First-principles data

Compound & Space group & Case & Functional & Remark & Core-level Sr 3d binding-energy shift (relative to the perfect crystal) [eV] \\
\hline
tetragonal SrTiO3 & I4/mcm & vacancy of O next to a vacancy of Sr, charge 0, on the O site with 2 Ti at 1.96 Å and 4 Sr at 2.67 to 2.85 Å, atom: Sr with 11 O at 2.60 to 2.92 Å, 2.8 Å from the defect & PBEsol ΔSCF on r²SCAN geometries & such values missed their lab check, which had only other elements & -0.08 \\